## AlN, zirconium replacing aluminum, charge -1, spin 1, about C3v symmetry, nucleus: Zr with 5 N at 2.14 to 2.66 Å, part of the defect and with the most spin
hybrid DFT (HSE06) results
local spin population from Voronoi analysis: 1.081 electrons
site-projected net spin of s character (PAW sphere): 0.065 electrons
N_p↑ − N_p↓ in the atom's PAW sphere: -0.006 electrons
integrated d spin density inside the atomic PAW sphere: 0.721 electrons
atomic f spin population ρ_f (PAW sphere): 0.001 electrons

## HfO₂ (Pca2₁), lanthanum replacing hafnium, charge +1, spin 1, about C1 symmetry, nucleus: Hf with 7 O at 2.02 to 2.30 Å, 5.13 Å from the atom with the most spin, mean of 2 alike
PBEsol on HSE06 geometries results
remark: a lower, rearranged state exists; the defect's images may have set the spin's place; the electron may be partly the host's own
local spin population from Voronoi analysis: -0.007 electrons

## baddeleyite (ZrO₂), pair made of tantalum replacing zirconium and strontium replacing zirconium, charge -2, spin 1/2, about C1 symmetry, nucleus: Zr with 7 O at 2.06 to 2.27 Å, 3.42 Å from the atom with the most spin
hybrid DFT (HSE06) results
local spin population from Voronoi analysis: 0.012 electrons
site-projected net spin of s character (PAW sphere): 0.003 electrons
integrated d spin density inside the atomic PAW sphere: 0.009 electrons

## C (Fd3̄m), pair made of a beryllium substitutional and an aluminum substitutional, charge 0, spin 1/2, about Cs symmetry, nucleus: Al with 6 C at 1.87 to 2.22 Å and 1 Be at 1.94 Å, part of the defect, 1.97 Å from the atom with the most spin
r²SCAN on HSE06 geometries results
local spin population from Voronoi analysis: 0.043 electrons

## alpha-quartz SiO₂ (P3₂21), pair made of the oxygen self-interstitial and sulfur replacing oxygen, charge -1, spin 1/2, about C1 symmetry, nucleus: Si with 4 O at 1.64 to 1.77 Å and 1 S at 2.09 Å, 2.09 Å from the atom with the most spin
PBEsol on HSE06 geometries results
remark: this charge is never the stable one
local spin population from Voronoi analysis: -0.004 electrons

## beta-Si3N4 (P63/m), Pd on Si's site, charge -3, spin 1/2, about C1 symmetry, nucleus: Pd with 4 N at 2.01 to 2.26 Å and 1 Si at 2.41 Å, part of the defect and with the most spin
PBEsol on HSE06 geometries results
local spin population from Voronoi analysis: 0.560 electrons

## hexagonal La₂O₃, pair made of a missing oxygen atom and hafnium replacing lanthanum, charge 0, spin 1/2, on the O site with 4 La at a mean 2.39 Å, about Cs symmetry, nucleus: Hf with 4 O at 2.04 to 2.19 Å, part of the defect, 3.49 Å from the atom with the most spin
hybrid DFT (HSE06) results
remark: this charge is never the stable one
local spin population from Voronoi analysis: 0.074 electrons
site-projected net spin of s character (PAW sphere): -0.003 electrons
N_p↑ − N_p↓ in the atom's PAW sphere: 0.002 electrons
integrated d spin density inside the atomic PAW sphere: 0.031 electrons

## GaAs, iridium in an interstitial position, charge +2, spin 1/2, about Cs symmetry, nucleus: Ga with 4 As at 2.44 to 2.47 Å, 4.1 Å from the atom with the most spin, mean of 2 alike
DD-PBE0 on HSE06 geometries results
local spin population from Voronoi analysis: 0.026 electrons

## bixbyite In₂O₃, bismuth replacing indium, charge +1, spin 1/2, on the In site with 6 O at a mean 2.19 Å, about C2 symmetry, nucleus: Bi with 6 O at 2.17 to 2.25 Å, part of the defect and with the most spin
r²SCAN on HSE06 geometries results
local spin population from Voronoi analysis: 0.178 electrons

## rutile SnO₂, tungsten replacing tin, charge +1, spin 1/2, about D2h symmetry, nucleus: Sn with 6 O at 2.06 to 2.11 Å, 3.73 Å from the atom with the most spin, mean of 4 alike
PBEsol on HSE06 geometries results
remark: sensitive to the k-mesh
local spin population from Voronoi analysis: 0.005 electrons

## HfZrO₄ (Pc), pair made of tungsten replacing hafnium and silicon replacing hafnium, polar orthorhombic phase, Hf and Zr in alternate (001) planes, charge 0, spin 1, about C1 symmetry, nucleus: Zr with 7 O at 2.06 to 2.26 Å, 3.35 Å from the atom with the most spin
r²SCAN on HSE06 geometries results
local spin population from Voronoi analysis: 0.011 electrons

## HfSiO4 (I41/amd), Cu on Hf's site, charge +1, spin 2, about C1 symmetry, nucleus: Hf with 8 O at 2.07 to 2.28 Å, 3.88 Å from the atom with the most spin
r²SCAN on HSE06 geometries results
remark: a lower, rearranged state exists
local spin population from Voronoi analysis: -0.010 electrons